Simulation summary

With PET-MAD-S 1.6 (machine-learned potential), we obtain for Ag1 Au4 In1 (space group Cmmm) a formation energy of -0.09 eV per atom.
With DFT (r2SCAN), we obtain for Co2 Ge3 Hf3 W1 (space group Amm2) a formation energy of -0.55 eV per atom.
Calculations on Fe1 In3 Ir4 (space group P4/mmm) with r2SCAN+rVV10 yield a formation energy of -0.11 eV per atom.
With hybrid DFT (HSE06), we obtain for As1 Bi2 In5 Sn1 Te1 (space group P1) (remark: doubtful: it includes the strain energy of another functional's geometry) a formation energy of -0.17 eV per atom.
With PET-MAD-S 1.6 (machine-learned potential), we obtain for lanthanum monogermanide (LaGe) (space group F4̄3m) a formation energy of -0.12 eV per atom.
With DFT (r2SCAN), we obtain for Al5 In1 P1 Sb5 (space group P3m1) a formation energy of -0.27 eV per atom.
With DFT-PBEsol, we obtain for Al1 Co2 Cu2 In1 Ti2 (space group P4̄m2) a formation energy of -0.31 eV per atom.
With DFT (r2SCAN), we obtain for Al6 Co3 Ir3 Ta4 (space group C2) a formation energy of -0.39 eV per atom.
With r2SCAN+D3(BJ), we obtain for C1 Cl1 N1 (space group Pmmn) a formation energy of 0.26 eV per atom.
With rev-vdW-DF2, we obtain for C3 Ta1 Ti1 V1 (space group Imm2) a formation energy of -0.77 eV per atom.
With mBEEF, we obtain for N2 W1 Zn1 (space group P6₃mc) a formation energy of -0.28 eV per atom.
Calculations on C6 Si2 V3 W1 (space group P3m1) (P3m1 chemical order, 8% hetero-pairs) with DFT-PBEsol yield a formation energy of 0.18 eV per atom.
Calculations on Ti2TaC (space group P63/mmc) with OFR2 yield a formation energy of -0.50 eV per atom.
With PET-OMat-S (machine-learned potential), we obtain for Fe1 N1 Zr2 (space group P6₃/mmc) a formation energy of -0.79 eV per atom.
With rVV10, we obtain for C2 N2 Se3 (space group Pnma) a formation energy of 0.42 eV per atom.
With DFT (r2SCAN), we obtain for In1 Sb2 Zn2 (space group P3̄m1) a formation energy of -0.04 eV per atom.
Calculations on Gd1 La1 O3 (space group P6₃/mmc) with DFT (r2SCAN) yield a formation energy of -3.56 eV per atom.
With hybrid DFT (HSE06), we obtain for Ag1 Sb1 Zr1 (space group Pnma) a formation energy of -0.40 eV per atom.
With RPA@r2SCAN, we obtain for Ir1 Mo1 Nb2 (space group Fm3̄m) (remark: doubtful: it includes the strain energy of another functional's geometry) a formation energy of -0.32 eV per atom.
With PET-OMat-S (machine-learned potential), we obtain for Co2 Cu1 Ni1 Sn2 (space group Immm) a formation energy of 0.07 eV per atom.
Calculations on HgSnSeTe (space group Amm2) with RPA@r2SCAN yield a formation energy of -0.12 eV per atom.
Calculations on Ag4 Cu4 Ru1 (space group I4/mmm) with PET-OMat-S (machine-learned potential) yield a formation energy of 0.28 eV per atom.
Calculations on ordered Sr₀.₅Ca₀.₅Bi₃ (space group Amm2) with MACE-MPA-0 (machine-learned potential) yield a formation energy of -0.43 eV per atom.
With revTPSS, we obtain for As2 B7 Bi3 Sb2 (space group R3m) (remark: doubtful: it includes the strain energy of another functional's geometry) a formation energy of 0.56 eV per atom.
Calculations on Au2 In3 Pt1 (space group P4/mmm) with DFT-PBEsol yield a formation energy of -0.19 eV per atom.
Calculations on manganese fluorotitanate (MnTiF₆) (space group Fm3̄m) with DFT-PBEsol yield a formation energy of -3.03 eV per atom.
With DFT (r2SCAN), we obtain for Lu4 Sb1 Se3 (space group I4/mmm) a formation energy of -1.63 eV per atom.
Calculations on SbTeSe4 (space group C2/c) with rev-vdW-DF2 yield a formation energy of -0.09 eV per atom.
Calculations on Nb2Ta2S7Te (space group Pm) with r2SCAN+D3(BJ) yield a formation energy of -1.18 eV per atom.
Calculations on Cr1 F2 O1 (space group P4/mmm) with MS0 (remark: not the ground state) yield a formation energy of -2.36 eV per atom.
Calculations on Al1 Hf1 Pt6 (space group Amm2) with MACE-MPA-0 (machine-learned potential) yield a formation energy of -0.92 eV per atom.
With DFT (r2SCAN), we obtain for Ta2WRu4Co (space group C2/m) a formation energy of -0.06 eV per atom.